protolysis of Al(CH3CH(CH3)O)(CH3)(OH) by H2O in the gas phase, giving Al(CH3CH(CH3)O)(OH)2 and CH4 by PW6B95-D3(BJ)//ωB97X-D3(BJ) (remark: the same calculation in ωB97M-V missed its lab check on activation energies) -> enthalpy of the singlet transition state relative to the separated reactants at 298 K -2.9 kJ/mol
protonolysis reaction TaHI4(g) + H2(g) → TaH2I3(g) + HI(g) by ωB97M-V//ωB97X-D3(BJ) (remark: this method missed its lab check on activation energies) -> enthalpy of the singlet transition state relative to the separated reactants at 298 K 117.5 kJ/mol
gas-phase abstraction Rh(EtCp)(chd) + OH → Rh(cyclo[CH2CHCHCHCHCH])(EtCp) + H2O, chd: 1,3-cyclohexadiene by PW6B95-D3(BJ)//ωB97X-D3(BJ) (remark: the same calculation in ωB97M-V missed its lab check on activation energies; part of the path wasn't followed, so the barrier may be higher) -> enthalpic barrier at 298 K from infinitely separated reactants along the doublet reaction path -68.1 kJ/mol
the gas-phase protolysis SiH2I2 + CH3SH → SiH2ISCH3 + HI by PW6B95-D3(BJ)//ωB97X-D3(BJ) (remark: the same calculation in ωB97M-V missed its lab check on activation energies; part of the path wasn't followed, so the barrier may be higher) -> enthalpy of the singlet transition state relative to the separated reactants at 298 K 60.6 kJ/mol
silylation channel of the gas-phase VOCl3 + SiH2Cl2 reaction leading to VO(SiHCl2)Cl2 + HCl by PBE0-D3(BJ)//ωB97X-D3(BJ) (remark: not checked against measurements) -> enthalpy of the singlet transition state relative to the separated reactants at 298 K 140.6 kJ/mol
protonolysis reaction TiF4(g) + CH3SH(g) → Ti(CH3S)F3(g) + HF(g) by PW6B95-D3(BJ)//ωB97X-D3(BJ) (remark: the same calculation in ωB97M-V missed its lab check on activation energies; the saddle lies below the separated products) -> enthalpy of the singlet transition state relative to the separated reactants at 298 K 72.0 kJ/mol
ligand-exchange reaction SiH2(CH3)(N(CH3)2) + Al(CH3)3 → SiH(CH3)2(N(CH3)2) + AlH(CH3)2 in the gas phase by ωB97M-V//ωB97X-D3(BJ) (remark: not checked against measurements) -> enthalpy of the singlet transition state relative to the separated reactants at 298 K 51.0 kJ/mol
gas-phase abstraction Cu(CH3NC(CH3)NCH3) + Cl → Cu(CH3NC(CH2)NCH3) + HCl, Me-amd: N,N'-dimethylacetamidinate by PBE0-D3(BJ)//ωB97X-D3(BJ) (remark: the same calculation in ωB97M-V missed its lab check on activation energies; the saddle lies below the separated products) -> enthalpic barrier at 298 K from infinitely separated reactants along the doublet reaction path -41.6 kJ/mol
gas-phase protolysis SiH3N(CH3)2 + (CH3)3CNH2 → SiH2(N(CH3)2)(NHC(CH3)3) + H2 by r²SCAN-D4//ωB97X-D3(BJ) (remark: the same calculation in ωB97M-V missed its lab check on activation energies) -> enthalpy of the singlet transition state relative to the separated reactants at 298 K 118.4 kJ/mol
protonolysis reaction WO2Cl2(g) + H2O2(g) → WO2(OOH)Cl(g) + HCl(g) by CCSD(T)//ωB97X-D3(BJ) (remark: the same calculation in ωB97M-V missed its lab check on activation energies; its basis overbinds saddles with such heavy atoms, so the barrier is probably too low) -> enthalpy of the singlet transition state relative to the separated reactants at 298 K 31.8 kJ/mol
protonolysis reaction SiBr2(OH)2(g) + H2O(g) → SiBr(OH)3(g) + HBr(g) by CCSD(T)//ωB97X-D3(BJ) (remark: the same calculation in ωB97M-V missed its lab check on activation energies; part of the path wasn't followed, so the barrier may be higher; its basis overbinds saddles with such heavy atoms, so the barrier is probably too low) -> enthalpy of the singlet transition state relative to the separated reactants at 298 K 52.4 kJ/mol
protonolysis reaction BCl3(g) + (CH3)3CNH2(g) → BCl2NHC(CH3)3(g) + HCl(g) by PBE0-D3(BJ)//ωB97X-D3(BJ) (remark: the same calculation in ωB97M-V missed its lab check on activation energies) -> enthalpy of the singlet transition state relative to the separated reactants at 298 K -7.6 kJ/mol